First-principles data

monoclinic K$_{2}$Pt(NO$_{2}$)$_{4}$Cl$_{2}$ (No. 14) | r²SCAN | mean Bader effective charge Q$_{B}$ of K 0.91 e | mean Bader effective charge Q$_{B}$ of Pt 1.17 e | mean Bader effective charge Q$_{B}$ of N 0.51 e | mean Bader effective charge Q$_{B}$ of Cl -0.47 e | mean Bader effective charge Q$_{B}$ of O -0.51 e